First-principles data

[HSE06 ΔSCF on r2SCAN geometries] 4H-SiC (P63mc), (N_C–Vac_Si) defect complex, 4H polytype, charge -3, on the Si site with 4 C at 1.88 to 1.89 Å and the C site with 4 Si at 1.88 to 1.90 Å, atom: C with 3 Si at 1.77 to 1.78 Å, 2.1 Å from the defect (remark: such values missed their lab check): core-level C 1s binding-energy shift (relative to the same site in the perfect crystal) = -3.07 eV, core-level C 1s binding-energy shift (relative to the mean over C's sites in the perfect crystal) = -3.10 eV
[transition-state theory on optB88-vdW//r2SCAN+rVV10] amorphous Al2O3 with 7.2 OH per nm², reaction [C4H4N]* + MoCl5 → Cl* + [C4H4N]MoCl4 at a full inhibitor layer of pyrrole (bound by pyrrole + OH* → C4H4N* + H2O; 2.7 per nm²), less one molecule per cell,, 1.11 nm² cell, gas at 10 Pa (remark: not checked against measurements; from a constrained structure, not a true saddle; one patch of a glass that a learned potential made; the slab has a lower form; with estimated vibrations): Arrhenius activation energy of the reaction from the adsorbed state (400 °C) = 0.84 eV, log10 of the rate constant of the reaction from the adsorbed state in s⁻¹ (400 °C) = 6.9, log10 of the reaction probability per collision (400 °C) = 0.0
[ωB97M-V//r2SCAN+rVV10] HCOOH on clean monoclinic HfO2(-111), coverage 0.76 per nm², intact (remark: at best metastable, as a reacted form is lower in r2SCAN+rVV10): adsorption energy (negative if bound) = -1.79 eV
[LAK on r2SCAN geometries] amorphous InGaZnO4, In atom (bonded to 5 O; 3.60 Å from the defect) at an O vacancy holding two H (charge 0; as two H on metals; the missing O was bonded to 2 In, 1 Ga and 1 Zn; nearest metals Ga at 2.1 Å, In at 2.2 Å, Zn at 2.3 Å, In at 2.5 Å and Zn at 3.2 Å) (remark: such values missed their lab check, which had only other elements; a learned potential made the glass): quadrupole coupling C_Q of ¹¹⁵In = 137 MHz